Formula, Space group, System, Functional, Remark, Substitution energy [eV]
Cu3Au-type PtCu3, -, "Bi(Pt), 1 out of 8", DFT-r2SCAN, -, 1.64
CdGeP2 chalcopyrite, -, "Si(Cd), 1 out of 10", DFT (LDA), doubtful: it includes the strain energy of another functional's geometry, 1.55
KLi3Ta4O12, "Im-3, #204", "S(O), 1 out of 24", SevenNet-l3i5+D3(BJ) (machine-learned potential), -, 4.01
Ag7Al3, "P-1, #2", "Zn(Al) (next to 12 Ag), 1 out of 9", PET-OMAD-S (machine-learned potential), -, 0.13
Ag3AsS4, Pmn21, "V substituting for Ag (site 2 of 2), 1 in 12", DFT-r2SCAN, -, -1.57
CdZn5SSe5, "P3m1, #156", "In(Zn) (site 1 of 5), 1 out of 15", SOGGA, -, 1.40
baddeleyite-type TaNO, -, "Y(Ta), 1 out of 8", DFT-r2SCAN, -, 2.10
Cd2ZnSeTe2, Cm, "Br substituting for Se, 1 in 6", DFT-PBEsol, doubtful, 0.82
K3AlO3, "C2/m, #12", "Cd(Al), 1 out of 4", r2SCAN+rVV10, -, 7.21
ZrSn3Se8, P2/m, "Al substituting for Sn (site 1 of 2), 1 in 9", DFT (LDA), -, -0.78
B20 NiSi, -, "Ru(Si), 1 out of 16", DFT-HSE06, doubtful: it includes the strain energy of another functional's geometry, -1.47
Ga2AlAs3, "Cc, #9", "C(As) (site 3 of 3), 1 out of 24", DFT-PBEsol, -, 2.34